Relaxed structures from a DFT study of Ca on Hf's site next to N on O's site in HfO2 (P21/c); on the O site with 3 Hf at a mean 2.08 Å

They can include metastable forms, forms that only their symmetry keeps from distorting, and reference structures, such as a clean host or a free molecule. Many lattices were held, and may come from another functional. Learned potentials proposed many of the starting structures, and made any amorphous part.

A supercell with the defect (1 Ca, 47 Hf, 1 N and 95 O atoms, charge +1, net moment 2 μB), relaxed in HSE06:
144
Lattice="-4.2489 10.3633 -5.2169 4.2489 10.3633 5.2169 11.0918 -5.1816 -5.2374" pbc="T T T"
Ca 7.638 5.143 -8.995
O 6.161 6.573 -7.8
O 6.527 3.738 -7.675
O 6.655 9.083 -7.728
O 8.792 6.507 -7.353
O 8.481 0.905 -7.054
O 8.48 11.256 -7.057
O 3.349 6.055 -7.028
Hf 5.054 10.166 -6.769
Hf 5.07 4.971 -6.749
Hf 7.278 2.373 -6.311
Hf 2.192 7.566 -6.316
Hf 7.157 7.669 -6.237
O 9.039 -1.705 -6.015
O 3.881 3.482 -5.987
O 8.976 3.591 -6.024
O 3.914 8.642 -6.013
O -1.223 8.656 -6.003
O 8.952 8.706 -5.999
O 10.95 -3.856 -5.398
O 10.865 6.402 -5.373
O 5.736 1.257 -5.341
O 10.851 1.252 -5.348
O 0.642 6.437 -5.347
O 5.697 6.447 -5.264
O 5.713 11.609 -5.34
O 10.84 11.559 -5.34
O 0.606 11.654 -5.315
O 6.203 3.932 -5.09
O 1.107 9.123 -5.111
O 6.199 9.097 -5.104
O 8.104 6.76 -4.602
O 8.026 12.04 -4.452
O 8.059 1.713 -4.443
O 2.916 6.906 -4.393
O 2.93 12.093 -4.431
Hf 9.754 7.967 -4.172
Hf 9.71 13.134 -4.155
Hf 9.804 -2.404 -4.126
Hf 4.641 2.8 -4.133
Hf 9.748 2.821 -4.149
Hf -0.463 7.981 -4.144
Hf 4.618 7.967 -4.103
Hf 4.656 13.176 -4.14
Hf -0.271 13.258 -4.087
Hf 6.874 0.211 -3.714
Hf 11.994 0.228 -3.71
Hf 1.752 5.397 -3.708
Hf 6.86 5.385 -3.692
Hf 11.991 5.395 -3.699
Hf 1.799 10.574 -3.705
Hf 6.863 10.576 -3.68
Hf 11.966 10.568 -3.721
Hf 6.876 15.765 -3.709
O 8.59 -0.888 -3.422
O 8.554 4.275 -3.385
O 8.541 9.408 -3.391
O 3.503 9.512 -3.418
O 3.485 14.679 -3.415
O 8.572 14.671 -3.415
O 3.436 4.26 -3.349
O -1.461 9.5 -3.34
N -2.145 12.233 -3.241
O 10.42 6.508 -2.752
O 10.4 11.638 -2.75
O 5.306 1.33 -2.723
O 10.408 1.352 -2.745
O 0.204 6.512 -2.725
O 5.276 6.486 -2.685
O 0.286 11.713 -2.72
O 5.311 11.693 -2.727
O 5.309 16.888 -2.738
O 5.788 -1.326 -2.501
O 5.767 3.845 -2.482
O 0.641 3.863 -2.528
O 10.88 3.86 -2.526
O 0.802 9.007 -2.456
O 5.785 9.008 -2.499
O 10.899 9.014 -2.516
O 0.711 14.233 -2.486
O 5.791 14.206 -2.505
O 7.644 6.112 -1.862
O 7.612 0.88 -1.833
O 2.49 5.99 -1.783
O 12.745 6.076 -1.843
O 2.529 11.224 -1.796
O 7.629 11.248 -1.831
O 2.527 16.425 -1.808
O 2.461 0.882 -1.714
Hf 4.203 -0.204 -1.512
Hf 4.204 4.942 -1.503
Hf -0.93 4.993 -1.523
Hf 9.332 4.976 -1.539
Hf -0.715 10.047 -1.526
Hf 4.233 10.148 -1.518
Hf 9.335 10.131 -1.545
Hf -0.918 15.333 -1.512
Hf 4.24 15.337 -1.538
Hf 1.238 2.444 -1.213
Hf 6.456 2.374 -1.105
Hf 11.521 2.376 -1.109
Hf 1.373 7.515 -1.067
Hf 6.44 7.561 -1.08
Hf 11.574 7.561 -1.097
Hf 1.353 12.73 -1.073
Hf 6.444 12.739 -1.083
Hf 1.306 17.921 -1.079
O 8.145 3.48 -0.805
O 13.162 3.507 -0.81
O 3.083 8.614 -0.806
O 8.143 8.669 -0.776
O 3.049 13.832 -0.812
O 3.004 3.364 -0.662
O 4.883 6.435 -0.096
O 10.008 6.453 -0.129
O 4.881 11.621 -0.123
O 0.102 19.313 -0.025
O 0.288 3.91 0.121
O 10.446 3.928 0.1
O 5.395 3.959 0.113
O 0.268 9.068 0.112
O 5.369 9.116 0.116
O 10.477 9.11 0.098
O 0.221 14.241 0.111
O 5.352 14.291 0.107
O 2.087 6.898 0.808
O 7.205 6.913 0.792
O 12.343 6.878 0.778
O 2.072 12.074 0.792
O 7.181 12.071 0.811
O 2.052 17.276 0.806
Hf 3.805 7.989 1.088
Hf 8.912 8.01 1.081
Hf 3.769 13.178 1.052
Hf 6.05 5.448 1.548
Hf 6.005 10.57 1.529
O 2.668 4.348 1.795
O 2.61 9.481 1.818
O 7.724 9.505 1.836
O 2.597 14.673 1.809
O 4.455 6.533 2.513
O 4.44 11.714 2.453
O 4.931 9.047 2.696
Hf 3.346 10.124 3.692
